With PBEsol (partly with r2SCAN force constants) + T-matrix and Boltzmann transport, we obtain for Sn on Ge's site in diamond-cubic Ge (Fd-3m) (neutral) (remark: the same calculation in r2SCAN missed its lab check; the host's gap nearly or wholly closes in this functional) a defect concentration giving ΔκL/κL,0 = −10% at 300 K of 3.9e+19 cm⁻³.
With PBEsol (partly with r2SCAN force constants) + T-matrix and Boltzmann transport, we obtain for an interstitial Mg atom (Mg_i) in 3C-SiC (charge +2, no free-carrier scattering) (remark: the same calculation in r2SCAN missed its lab check on dopants that give free carriers; the defect's scattering is probably a little low; may not be converged in the phonon mesh) a defect concentration giving ΔκL/κL,0 = −10% at 300 K of 6.7e+18 cm⁻³ and a defect concentration giving ΔκL/κL,0 = −50% at 300 K of 1.2e+20 cm⁻³.
Calculations on Ge on As's site in zinc-blende AlAs (F-43m) (charge -1, no free-carrier scattering) with HSE06 (partly with r2SCAN force constants) + T-matrix and Boltzmann transport (remark: the same calculation in r2SCAN missed its lab check on dopants that give free carriers; the defect's scattering is probably a little low; the change in the bonds probably reaches beyond the atoms calculated) yield a defect concentration giving ΔκL/κL,0 = −10% at 300 K of 4.7e+19 cm⁻³ and a defect concentration giving ΔκL/κL,0 = −50% at 300 K of 8.6e+20 cm⁻³.
With HSE06 (partly with r2SCAN force constants) + T-matrix and Boltzmann transport, we obtain for Sb at the Zn position (Sb_Zn) in zinc indium gallium oxide ZnInGaO4 (R3m, #160) (ordered model, charge +1, no free-carrier scattering, averaged over directions) (remark: the same calculation in r2SCAN missed its lab check on dopants that give free carriers; the defect's scattering is probably a little low; the real, disordered material conducts heat much less well) a defect concentration giving ΔκL/κL,0 = −10% at 300 K of 3.8e+18 cm⁻³ and a defect concentration giving ΔκL/κL,0 = −50% at 300 K of 1e+20 cm⁻³.
With r2SCAN + T-matrix and Boltzmann transport, we obtain for B on P's site in zinc-blende GaP (F-43m) (charge -2, no free-carrier scattering) (remark: this method missed its lab check on dopants that give free carriers; the defect's scattering is probably a little low) a defect concentration giving ΔκL/κL,0 = −10% at 300 K of 3.7e+19 cm⁻³ and a defect concentration giving ΔκL/κL,0 = −50% at 300 K of 6e+20 cm⁻³.
With PBEsol (partly with r2SCAN force constants) + T-matrix and Boltzmann transport, we obtain for Li at the Si position (Li_Si) in beta-Si3N4 (P63/m, #176) (charge -3, no free-carrier scattering, averaged over directions) (remark: the same calculation in r2SCAN missed its lab check on dopants that give free carriers; the defect's scattering is probably a little low; this method makes the pure crystal's conductivity far too high; a defect's relative effect may be much too large) a defect concentration giving ΔκL/κL,0 = −10% at 300 K of 7.5e+18 cm⁻³ and a defect concentration giving ΔκL/κL,0 = −50% at 300 K of 1.1e+20 cm⁻³.
With HSE06 (partly with r2SCAN force constants) + T-matrix and Boltzmann transport, we obtain for interstitial C in diamond cubic Si (Fd-3m) (charge +1, 1 unpaired electron, no free-carrier scattering) (remark: the same calculation in r2SCAN missed its lab check on dopants that give free carriers; leaves out scattering by the defect's spin or reorientation; from a small supercell, whose images affect the defect strongly) a defect concentration giving ΔκL/κL,0 = −10% at 300 K of 4.3e+18 cm⁻³ and a defect concentration giving ΔκL/κL,0 = −50% at 300 K of 8e+19 cm⁻³.
Calculations on Cl at the As position (Cl_As) in zinc-blende GaAs (neutral, Cl relaxed off the site) with r2SCAN + T-matrix and Boltzmann transport (remark: this method missed its lab check; rough, as an atom is too loosely held to be harmonic) yield a defect concentration giving ΔκL/κL,0 = −10% at 300 K of 2.2e+18 cm⁻³ and a defect concentration giving ΔκL/κL,0 = −50% at 300 K of 3.3e+19 cm⁻³.
Calculations on As at the O position (As_O) in B4 ZnO (charge -1, no free-carrier scattering, averaged over directions) with r2SCAN + T-matrix and Boltzmann transport (remark: this method missed its lab check on dopants that give free carriers; the defect's scattering is probably a little low) yield a defect concentration giving ΔκL/κL,0 = −10% at 300 K of 8.7e+18 cm⁻³ and a defect concentration giving ΔκL/κL,0 = −50% at 300 K of 1.6e+20 cm⁻³.
Calculations on interstitial F in beta-Ga2O3 (C2/m) (charge -1, no free-carrier scattering, averaged over directions) with PBEsol (partly with r2SCAN force constants) + T-matrix and Boltzmann transport (remark: the same calculation in r2SCAN missed its lab check on dopants that give free carriers; the defect's scattering is probably a little low) yield a defect concentration giving ΔκL/κL,0 = −10% at 300 K of 6.9e+19 cm⁻³.
With HSE06 (partly with r2SCAN force constants) + T-matrix and Boltzmann transport, we obtain for Hf at the Al position (Hf_Al) in alpha-Al2O3 (neutral, 1 unpaired electron, averaged over directions) (remark: the same calculation in r2SCAN missed its lab check; leaves out scattering by the defect's spin or reorientation; may not be converged in the phonon mesh; the force constants are rough) a defect concentration giving ΔκL/κL,0 = −10% at 300 K of 1.3e+19 cm⁻³ and a defect concentration giving ΔκL/κL,0 = −50% at 300 K of 2.3e+20 cm⁻³.
Calculations on Sb on B's site in cubic BAs (F-43m) (charge +2, no free-carrier scattering) with HSE06 (partly with r2SCAN force constants) + T-matrix and Boltzmann transport (remark: the same calculation in r2SCAN missed its lab check on dopants that give free carriers; from a small supercell, whose images affect the defect strongly) yield a defect concentration giving ΔκL/κL,0 = −10% at 300 K of 4.5e+17 cm⁻³ and a defect concentration giving ΔκL/κL,0 = −50% at 300 K of 4.9e+18 cm⁻³.
With HSE06 (partly with r2SCAN force constants) + T-matrix and Boltzmann transport, we obtain for Hf on In's site in bixbyite In2O3 (Ia-3) (C2-symmetric In site, charge +1, no free-carrier scattering) (remark: the same calculation in r2SCAN missed its lab check on dopants that give free carriers; the defect's scattering is probably a little low) a defect concentration giving ΔκL/κL,0 = −10% at 300 K of 3e+20 cm⁻³.
Calculations on In at the B position (In_B) in cubic BP (neutral) with HSE06 (partly with r2SCAN force constants) + T-matrix and Boltzmann transport (remark: the same calculation in r2SCAN missed its lab check; from a small supercell, whose images affect the defect strongly) yield a defect concentration giving ΔκL/κL,0 = −10% at 300 K of 1.3e+18 cm⁻³ and a defect concentration giving ΔκL/κL,0 = −50% at 300 K of 2.6e+19 cm⁻³.
Calculations on I at the P position (I_P) in zinc-blende InP (charge +2, no free-carrier scattering) with PBEsol (partly with r2SCAN force constants) + T-matrix and Boltzmann transport (remark: the same calculation in r2SCAN missed its lab check on dopants that give free carriers; the defect's scattering is probably a little low) yield a defect concentration giving ΔκL/κL,0 = −10% at 300 K of 9.8e+17 cm⁻³ and a defect concentration giving ΔκL/κL,0 = −50% at 300 K of 2.4e+19 cm⁻³.
Calculations on a Zn substitutional (Zn_C) in C (Fd-3m, #227) (charge -2, no free-carrier scattering) with r2SCAN + T-matrix and Boltzmann transport (remark: this method missed its lab check on dopants that give free carriers) yield a defect concentration giving ΔκL/κL,0 = −10% at 300 K of 1.4e+18 cm⁻³ and a defect concentration giving ΔκL/κL,0 = −50% at 300 K of 2.1e+19 cm⁻³.
Calculations on an interstitial Al atom (Al_i) in B1 MgO (charge +3, no free-carrier scattering) with r2SCAN + T-matrix and Boltzmann transport (remark: this method missed its lab check on dopants that give free carriers; the defect's scattering is probably a little low) yield a defect concentration giving ΔκL/κL,0 = −10% at 300 K of 1.2e+19 cm⁻³ and a defect concentration giving ΔκL/κL,0 = −50% at 300 K of 1.6e+20 cm⁻³.
With HSE06 (partly with r2SCAN force constants) + T-matrix and Boltzmann transport, we obtain for Ge at the Ga position (Ge_Ga) in zinc-blende GaSb (F-43m, #216) (charge +1, no free-carrier scattering) (remark: the same calculation in r2SCAN missed its lab check on dopants that give free carriers; the defect's scattering is probably a little low; the change in the bonds probably reaches beyond the atoms calculated) a defect concentration giving ΔκL/κL,0 = −10% at 300 K of 2.1e+20 cm⁻³.
Calculations on F at the P position (F_P) in B3 AlP (neutral, F relaxed off the site, like an interstitial beside a vacancy) with r2SCAN + T-matrix and Boltzmann transport (remark: this method missed its lab check) yield a defect concentration giving ΔκL/κL,0 = −10% at 300 K of 4.7e+18 cm⁻³ and a defect concentration giving ΔκL/κL,0 = −50% at 300 K of 5.9e+19 cm⁻³.
Calculations on interstitial Si in wurtzite AlN (P63mc) (charge +2, no free-carrier scattering, averaged over directions) with r2SCAN + T-matrix and Boltzmann transport (remark: this method missed its lab check on dopants that give free carriers; the defect's scattering is probably a little low; rough, as a distortion around the defect is nearly unstable) yield a defect concentration giving ΔκL/κL,0 = −10% at 300 K of 3e+18 cm⁻³ and a defect concentration giving ΔκL/κL,0 = −50% at 300 K of 4.3e+19 cm⁻³.
With PBEsol (partly with r2SCAN force constants) + T-matrix and Boltzmann transport, we obtain for interstitial Al in wurtzite GaN (P63mc) (charge +3, no free-carrier scattering, averaged over directions) (remark: the same calculation in r2SCAN missed its lab check on dopants that give free carriers; the defect's scattering is probably a little low) a defect concentration giving ΔκL/κL,0 = −10% at 300 K of 2.4e+18 cm⁻³ and a defect concentration giving ΔκL/κL,0 = −50% at 300 K of 3.4e+19 cm⁻³.
With PBEsol (partly with r2SCAN force constants) + T-matrix and Boltzmann transport, we obtain for Mg on In's site in wurtzite InN (P63mc) (charge -1, no free-carrier scattering, averaged over directions) (remark: the same calculation in r2SCAN missed its lab check on dopants that give free carriers; the defect's scattering is probably a little low; the host's gap nearly or wholly closes in this functional) a defect concentration giving ΔκL/κL,0 = −10% at 300 K of 8.4e+18 cm⁻³ and a defect concentration giving ΔκL/κL,0 = −50% at 300 K of 1.6e+20 cm⁻³.
Calculations on an interstitial H atom (H_i) in monoclinic HfO2 (charge -1, no free-carrier scattering, averaged over directions) with r2SCAN + T-matrix and Boltzmann transport (remark: this method missed its lab check on dopants that give free carriers; the defect's scattering is probably a little low; the host's anharmonic force constants fit less well than usual) yield a defect concentration giving ΔκL/κL,0 = −10% at 300 K of 8e+19 cm⁻³.
With HSE06 (partly with r2SCAN force constants) + T-matrix and Boltzmann transport, we obtain for H at the N position (H_N) in BN (F-43m, #216) (charge +1, 1 unpaired electron, no free-carrier scattering) (remark: the same calculation in r2SCAN missed its lab check on dopants that give free carriers; the defect's scattering is probably a little low; leaves out scattering by the defect's spin or reorientation; from a small supercell, whose images affect the defect strongly) a defect concentration giving ΔκL/κL,0 = −10% at 300 K of 2.1e+18 cm⁻³ and a defect concentration giving ΔκL/κL,0 = −50% at 300 K of 3.5e+19 cm⁻³.